Simulation summary

Crystal & Space group & System & Theory & Remark & Result \\
\hline
bare W(110) & - & reaction HfCp(NMe2)3 → C11H22HfN3* + H* (by C-H scission; HfCp(NMe2)3 = (cyclopentadienyl)tris(dimethylamido)hafnium) at a full inhibitor layer of trimethoxy(phenyl)silane (bound by SiPh(OMe)3 → SiC9H13O3* + ½ H2; 1.3 per nm²), 1.48 nm² cell & r2SCAN+rVV10 & not checked against measurements; other bonds change too & reaction energy (from the separated reactants to the adsorbed products) -1.82 eV \\
4H-SiC & P63mc & Fe on Si's site, on the 2b site with 4 C neighbours at a mean 1.89 Å, with the pure elements as reservoirs & DFT-HSE06 & a hybrid suits this metal reservoir poorly; not checked against measurements & formation energy with Fermi level in mid gap 3.24 eV; most stable charge with Fermi level in mid gap -1 e; formation energy with Fermi level at valence band top (charge +1) 3.40 eV; formation energy with Fermi level at valence band top (charge 0) 3.87 eV; formation energy with Fermi level at valence band top (charge -1) 4.81 eV; formation energy with Fermi level at valence band top (charge -2) 7.68 eV \\
MeSO3H adsorbed on bare θ-TaN(0001), ending in Ta & - & molecular adsorbate, areal density 1.12 nm⁻² & r2SCAN+rVV10 & the surface is metastable, as it has a lower form; at best metastable, as a reacted form is lower in r2SCAN+rVV10 & net Bader charge on the adsorbate -0.28 e; work function change on adsorption -0.52 eV \\
baddeleyite (zirconium dioxide) & - & interstitial hydrogen adjacent to a carbon-on-oxygen substitution, charge -1, on the O site with 4 Zr at 2.15 to 2.27 Å, atom: O with 4 Zr at 2.11 to 2.34 Å, 2.7 Å from the defect & HSE06 ΔSCF on r2SCAN geometries & such values missed their lab check & core-level O 1s binding-energy shift (relative to the same site in the perfect crystal) -0.35 eV; core-level O 1s binding-energy shift (relative to the mean over O's sites in the perfect crystal) -0.10 eV \\
α-quartz SiO$_{2}$(0001) with 9.7 Q2 silanols (OH groups) per nm² & - & etch step (*O)2SiF2 + HF(g) + H2O(g) → (*O)SiF3 + *OH + H2O(g) (HF breaking the Si-O back bond, with H2O as the proton's relay), A = 1.44 nm² per surface cell & HSE06-D3(BJ)//r2SCAN+rVV10 & r2SCAN+rVV10 missed its lab check on barriers; a better way to the gas may need less; a higher saddle may lie on the way; a lower path may exist; the saddle covers only a later part of the step & overall barrier (largest rise from any state to a later one, desorption included) 1.39 eV \\
exchange reaction AlF3(g) + AlCl3(g) → AlClF2(g) + AlCl2F(g) & - & - & ωB97M-V//ωB97X-D3(BJ) & not checked against measurements & reaction enthalpy at 298 K -1.5 kJ/mol; Gibbs energy of reaction at 100 °C and 1 bar -8.6 kJ/mol; Gibbs energy of reaction at 200 °C and 1 bar -10.5 kJ/mol; Gibbs energy of reaction at 300 °C and 1 bar -12.5 kJ/mol; Gibbs energy of reaction at 400 °C and 1 bar -14.4 kJ/mol \\
the aqueous cleavage of the Si-O bond of Si(OSiH3)(CH3)2-OSiH3 (a cluster model of a low-k organosilicate) by HF & - & 3 further explicit waters, etchant at 1 mol/L, associative path & ωB97M-V/C-PCM//B3LYP-D4 & this method missed its lab check & Gibbs energy barrier at 25 °C (largest rise from the reactants or any minimum reached first) 101.1 kJ/mol; log10 of the Eyring rate per bond in s⁻¹ (25 °C, 1 mol/L of etchant) -4.9 \\
WF6 adsorbed on bare GaAs(110) & - & coverage 0.74 per nm², intact & r2SCAN+rVV10 & - & net Bader charge on the adsorbate -0.54 e; vacuum level shift on adsorption 0.45 eV \\
polar orthorhombic Hf$_{0.5}$Zr$_{0.5}$O$_{2}$ (space group Pca2_1) with 6.25% of the cations replaced by Ta and 3.12% of the anions replaced by N & - & no applied stress, one SQS realization with cell contents Hf$_{15}$Zr$_{15}$Ta$_{2}$O$_{62}$N$_{2}$ & DFT-PBEsol & not checked against measurements & mean optical permittivity 5.51 \\
surface-bound PH on (10-11)-oriented hexagonal MoSi$_{2}$ with silicon termination & - & - & rev-vdW-DF2 & - & net Bader charge on the adsorbate -0.62 e; work function change on adsorption (one adsorbate per 1.07 nm²) -0.20 eV; highest harmonic wavenumber of the adsorbate 2228 cm-1 \\
monoclinic IGZO (InGaZnO$_{4}$) & P2/m & oxygen vacancy defect adjacent to an aluminum-on-gallium substitution, Ga and Zn ordered in rows, charge +2, on the O site with 1 Ga at 1.94 Å and 3 In at 2.21 to 2.23 Å, atom: In with 5 O at 2.10 to 2.20 Å, 2.4 Å from the defect & HSE06 ΔSCF on r2SCAN geometries & such values missed their lab check, which had only other elements & core-level In 3d binding-energy shift (relative to the same site in the perfect crystal) 0.99 eV; core-level In 3d binding-energy shift (relative to the mean over In's sites in the perfect crystal) 1.01 eV \\
(30-32)[1-210] symmetric tilt grain boundary of hcp Zr & - & - & r2SCAN + Landauer transport & this method missed its lab check; a lower structure may exist; may depend on the cell's size & specific resistance 2.21 fΩ m²; mean electron reflection probability 52.3 %; Landauer conductance per area 0.2369 ×10¹⁵ S/m² \\
dissociative electron attachment to gas-phase CH$_{3}$CCl$_{3}$ forming CH$_{3}$⁻ and CCl$_{3}$ & - & parent molecule: 1,1,1-trichloroethane & ωB97M-V//ωB97X-D3(BJ) & not checked against measurements & thermochemical threshold energy at 0 K 3.62 eV \\
a-In–Ga–Zn–O with cation ratio In:Ga:Zn = 1:3:2 & - & Ga atom (bonded to 4 O; 2.37 Å from the defect) at an O vacancy holding two H (charge +2; as one H on metal and a hydroxyl; the missing O was bonded to 2 In and 1 Ga; nearest metals Ga at 1.9 Å, In at 2.1 Å, In at 2.2 Å, Ga at 3.2 Å and Ga at 3.2 Å) & HSE06 on r2SCAN geometries & such values missed their lab check; a learned potential made the glass & quadrupole coupling C_Q of ⁷¹Ga -20.2 MHz \\
[InF$_{2}$(H$_{2}$O)$_{4}$]⁺(aq) & - & singlet with an octahedral ligand arrangement & B3LYP-D4/C-PCM with 12 explicit outer waters & - & mean bond length from In to F 2.124 Å; mean bond length from In to water 2.191 Å; number of hydrogen bonds donated to the outer waters 8; number of hydrogen bonds accepted from the outer waters 5 \\
formation of the weakly bound complex GeH$_{2}$⁺ plus free H$_{2}$O and 2 outgoing electrons by electron impact on gas-phase GeH$_{2}$(OH$_{2}$) & - & - & ωB97M-V//ωB97X-D3(BJ) & not checked against measurements & thermochemical threshold energy at 0 K 9.22 eV \\
gaseous Co(EtCp)⁺ & - & quartet, cation of: (ethylcyclopentadienyl)cobalt & B2GP-PLYP-D3(BJ)//ωB97X-D3(BJ) & the doublet is spin-contaminated, so the true gap may differ much & electronic energy of the doublet relative to the quartet 0.27 eV \\
polar orthorhombic (Pca21) HfO2 with Ce on 6.25% of the cation sites & - & (001) film at -3% biaxial strain, one quasi-random Hf30Ce2O64 cell & DFT-r2SCAN & not checked against measurements & lattice constant a 5.110 Å; lattice constant b 4.906 Å; lattice constant c 5.194 Å \\
dissociation of adsorbed MoO into adsorbed Mo and O on Mo(111) & - & - & optB88-vdW//rev-vdW-DF2 & the same calculation in rev-vdW-DF2 missed its lab check & activation barrier from the adsorbed reactant 0.86 eV \\
aluminum (110) surface, bare before adsorption, with 26.7 × 10¹⁴ F atoms/cm² adsorbed & - & removal of one surface atom as Al(g), A = 0.90 nm² per surface cell & r2SCAN+rVV10 & not checked against measurements; a rebuilt layer, which a real surface needn't reach; an upper bound & removal energy (at the easiest site found, with any ligands taken from the surface) 4.74 eV \\
polar orthorhombic (Pca21) ZrO2 with Ca on 3.12% of the cation sites and compensating vacancies on 1.56% of the O sites & - & (001) film at +2% biaxial strain, one quasi-random Zr31CaO63 cell, single domain, axis 1 the long one and 3 along the polarization as counted from fluorite & DFT-r2SCAN & not checked against measurements & elastic constant C44 74 GPa; elastic constant C55 51 GPa; elastic constant C66 85 GPa \\
initially clean MgO(100) with 11.4 adsorbed HBr molecules per nm² & - & reaction HBr(g) → HBr(surface, split or whole), A = 1.41 nm² per surface cell & RPBE//r2SCAN+rVV10 & not checked against measurements; a rebuilt layer, which a real surface needn't reach & mean reaction energy (from zero up to this coverage) -0.64 eV; mean reaction energy (from 8.5 per nm² up to this coverage) -0.06 eV \\
β-Si3N4(0001) with 6.0 NH2 and 6.0 NH per nm² & - & gain peak (mostly the N-H stretch of hydrogen-bonded NH2 bonded to Hf and Si) in the infrared difference spectrum (after less before, reacting groups only, field normal to the surface, 20 cm-1 line width) of the step N-H* + Hf(OMe)4 → N-Hf(OMe)3* + MeOH, 1.5 nm² cell & r2SCAN+rVV10 & not checked against measurements; the product may have lower forms & infrared intensity gained (per cell, as that of one line of the same height) 29 km/mol \\
gas-phase reaction BH2(vinyl) → BH + C2H4 & - & - & PBE0-D3(BJ) & not checked against measurements & reaction enthalpy at 298 K 398.2 kJ/mol; reaction entropy at 298 K and 1 bar 126 J/(mol K) \\
a-HfO$_{2}$ surface, F surface density 6.7 nm⁻² & - & reaction Hf* + 4 F* + 3 H2(g) → Hf vacancy + HfH3F(g) + 3 HF(g) at a top Hf atom (originally bonded to 5 F and 1 O), A = 1.19 nm² per surface cell & ωB97M-V//r2SCAN+rVV10 & r2SCAN+rVV10 missed its lab check on which materials etch; one patch of a glass that a learned potential made; the surface is metastable, as it has a lower form & overall reaction energy per atom removed 11.02 eV \\
gaseous SnF4 & - & name: tin tetrafluoride & ωB97M-V//ωB97X-D3(BJ) & - & change in the cation's energy on relaxing from the neutral's geometry -1.30 eV; change in the anion's energy on relaxing from the neutral's geometry -0.96 eV \\
NH$_{3}$ on Ti$_{5}$Si$_{3}$(0001) with mixed Si/Ti termination & - & lateral cell area: 1.44 nm² & rev-vdW-DF2 & not checked against measurements & mean adsorption energy per adsorbate (negative if bound) (6.3 per nm²) -0.91 eV \\
capture of a free electron by vapor-phase SnCl$_{2}$(AsH$_{3}$) with dissociation to SnCl$_{2}$⁻ + AsH$_{3}$ & - & - & PBE0-D3(BJ)//ωB97X-D3(BJ) & not checked against measurements & thermochemical threshold energy at 0 K -1.22 eV \\
Ca and Zr co-doped wurtzite GaN (25% and 25% of cation sites, respectively) & - & stress-free, single Ga$_{24}$Ca$_{12}$Zr$_{12}$N$_{48}$ special quasirandom structure, lowest-barrier path found without constraints for polarization reversal in 48 formula units & DFT-r2SCAN & not checked against measurements & switching barrier 40.8 meV per formula unit \\
Si(001)(2×1)-H & - & band of the Si-H stretch of SiH bonded to three Si (one mode per cell) at the reacting site after the step BH3(g) + H* → BH2* + H2(g) (at a surface Ge atom next to Si), A$_{cell}$ = 2.4 nm² & r2SCAN+rVV10 & the product may have lower forms & harmonic wavenumber 2187 cm-1; anharmonic wavenumber (Morse estimate) 2108 cm-1; harmonic wavenumber with D in place of H 1573 cm-1 \\
reaction Al(OH)$_{2}$(g) + e⁻ → Al(OH)(g) + OH⁺(g) + 2e⁻ & - & - & PBE0-D3(BJ)//ωB97X-D3(BJ) & not checked against measurements & thermochemical threshold energy at 0 K 16.31 eV \\
the gas-phase dissociative ionization e⁻ + Mo(CO)4(OH2) → Mo(CO)3(OH2)⁺ + CO + 2 e⁻ & - & - & ωB97M-V//ωB97X-D3(BJ) & not checked against measurements; far from the other functionals & thermochemical threshold energy at 0 K 8.45 eV \\